Calculated properties

Ti2ZnSn (C2/m, #12) was studied in HSE06, where its mean density of states in a window of roughly ±0.4 eV centred on E_F equals 0.493 states/eV per atom.
Within r2SCAN, Nb3Al3Si2C4 (P-3m1, #164) is found to have a mean density of states in a window of roughly ±0.4 eV centred on E_F of 0.303 states/eV per atom.
Within GAM, Zr4SnGe (Imma, #74) is found to have a mean density of states in a window of roughly ±0.4 eV centred on E_F of 0.771 states/eV per atom.
Ag2CdSe4 (I41/a, #88) (at 2 gigapascals) was studied in r2SCAN+rVV10 (remark: doubtful: the cell's symmetry or starting geometry may have kept it from a lower structure), where its mean density of states in a window of roughly ±0.4 eV centred on E_F equals 0.318 states/eV per atom.
Zr2VWCo2Si4 (C222, #21) was studied in mBEEF, where its mean density of states in a window of roughly ±0.4 eV centred on E_F equals 0.607 states/eV per atom, its degree of spin polarisation around E_F equals 5.05 % and its maximum site-projected spin moment equals 1.404 μB.
GaAl6Sb3As4 (C2/m) was studied in r2SCAN, where its mean density of states in a window of roughly ±0.4 eV centred on E_F equals 0.329 states/eV per atom, its G_H equals 32.79 GPa, its Young's modulus E in the Hill approximation equals 85.36 GPa, its Poisson's ratio (Voigt–Reuss–Hill average) equals 0.302, its longitudinal sound speed in the polycrystalline material equals 4.730 km s⁻¹ and its speed of sound (shear waves, polycrystal) equals 2.520 km s⁻¹.
Within r2SCAN+SOC, Pt5Se6Te4 (P3m1, #156) (+2.25% strain applied along the [11-20] axis) is found to have a mean density of states in a window of roughly ±0.4 eV centred on E_F of 0.316 states/eV per atom.
Within rVV10, Nb10CoRh (C2/m, #12) (+1.5% isotropic strain within the (100) plane) is found to have a mean density of states in a window of roughly ±0.4 eV centred on E_F of 0.951 states/eV per atom.
Within PBEsol, Ti3MgN2 (P63/mmc, #194) is found to have a mean density of states in a window of roughly ±0.4 eV centred on E_F of 0.529 states/eV per atom, a G_H of 95.58 GPa, a Young's modulus E in the Hill approximation of 233.1 GPa, a c11 of 314.3 GPa, a c12 of 56.73 GPa and a c13 of 70.73 GPa.
Within HISS, Hf6C2O (P-31m) is found to have a mean density of states in a window of roughly ±0.4 eV centred on E_F of 0.525 states/eV per atom.
CoRhAs2 (Pmn21, #31) was studied in optB88-vdW, where its mean density of states in a window of roughly ±0.4 eV centred on E_F equals 0.617 states/eV per atom and its enthalpy of mixing ΔH_mix from the Pnma end members RhAs and CoAs equals 42.21 meV per atom.
LaYRu2Co2B4 (C222, #21) was studied in r2SCAN, where its mean density of states in a window of roughly ±0.4 eV centred on E_F equals 0.385 states/eV per atom, its highest Γ-point phonon frequency of the simulation cell equals 729.6 cm-1 and its enthalpy of mixing ΔH_mix from the I-4m2 end members LaRuCoB2 and YRuCoB2 equals 14.67 meV per atom.
Hf6AuSn (Pm-3) was studied in PBEsol, where its mean density of states in a window of roughly ±0.4 eV centred on E_F equals 0.799 states/eV per atom, its G_H equals 72.05 GPa, its Young's modulus E in the Hill approximation equals 182.2 GPa, its c11 equals 265.1 GPa, its c12 equals 60.81 GPa and its c44 equals 56.87 GPa.
NiBiIn4 (P4/mmm, #123) was studied in rVV10, where its mean density of states in a window of roughly ±0.4 eV centred on E_F equals 0.495 states/eV per atom.
Within rev-vdW-DF2, W2SnMoS8 (P3m1, #156) is found to have a mean density of states in a window of roughly ±0.4 eV centred on E_F of 0.077 states/eV per atom.
Y6Zn3AlGa2 (Immm) (+1.2% uniaxial strain along [001]) was studied in r2SCAN+D3(BJ)-ATM, where its mean density of states in a window of roughly ±0.4 eV centred on E_F equals 0.560 states/eV per atom, its strain energy E_s equals 1.140 meV per atom and its uniaxial tensile stress (negative in compression) equals 1.371 GPa.